Simulation summary

Bi₃Sr₄Li₄Sb (space group I4mm) (+0.75% uniaxial strain along [100]) was studied in GLLB-SC (remark: doubtful), where its mean electron effective mass equals 0.52 m_e.
Within DFT (PBEsol), Bi₂NiRuTi₂ (space group I4̄2d) is found to have a mean electron effective mass of 0.92 m_e.